Calculated properties

Calculations on the (010) ordered Ta0.5Nb0.5As surface (space group Imm2) (3.4 Å thick) with HSE06 yield an electron affinity χ of 4.84 eV.
With MACE-MPA-0 (machine-learned potential), we obtain for Al substituting for Hg in Cd3HgS4 (space group Amm2) (1 in 4) a substitutional energy of -1.89 eV.
Calculations on As substituting for Te (site 1 of 3) in ordered Sb2Se1.5Te1.5 (space group Pm) (1 out of 12) with PBE+D3 yield a computed ε(lowest unoccupied) − ε(highest occupied) of 0.000 eV.
Calculations on Al substituting for Pt (next to 6 Se) in Pt3S2Se4 (space group P-3m1) (1 out of 12) with MACE-MPA-0 (machine-learned potential) (remark: doubtful: it includes the strain energy of another functional's geometry) yield a substitutional energy of -0.90 eV.
With PBE+D3(BJ), we obtain for BiSbSeTe2 (space group R3m) a bulk modulus B of 41 GPa.
With PBE, we obtain for PdCo2IrSi8 (space group P2/m) a D(E) averaged from about 0.4 eV below to about 0.4 eV above E_F of 0.267 states/eV per atom.
With HSE06@PBE, we obtain for the (110) surface of antifluorite Li2S (space group Fm-3m) (4.0 Å film) an IP of 5.95 eV.
With PBE, we obtain for the (110) CoCrFeSi surface (space group F-43m) (6.0 Å thick) (remark: doubtful) a surface energy σ of 2.29 J m⁻².
Calculations on the (111) Cu3Au-type Pt3V surface (8.9 Å thick) with PBEsol yield a D(E) averaged from about 0.2 eV below to about 0.2 eV above E_F of 1.169 states/eV per atom, a spin polarization around the Fermi energy of 58.15 % and a maximum local spin moment of 1.098 μ_B.
With PBEsol, we obtain for ilmenite CdO3Sn a volume of 13.0 Å³ per atom.
Calculations on HfWTi2O8 (space group Cmm2) with PBEsol (remark: doubtful) yield a maximum local spin moment of 0.323 μ_B.
Calculations on neutral Sb on the Ga site in Al2GaP2Sb (space group P3m1) (relative to the pure elements, supercell of 24 atoms) with PBEsol (remark: doubtful) yield a ΔE_f of 2.13 eV.